[DD-PBE0 on HSE06 geometries] β-Si3N4 (P63/m), Ti on Si's site, charge -1, spin 1/2, about Cs symmetry, nucleus: N with 2 Si at 1.67 Å and 1 Ti at 1.94 Å, 1.94 Å from the atom with the most spin: ¹⁴N isotropic hyperfine coupling constant = -4.51 MHz, axial part b of the ¹⁴N hyperfine interaction (A∥ = a_iso + 2b) = -0.69 MHz, quadrupolar coupling constant CQ for nitrogen-14 = 1.31 MHz, spin-up minus spin-down electron count in the atom's Voronoi cell = 0.013 electrons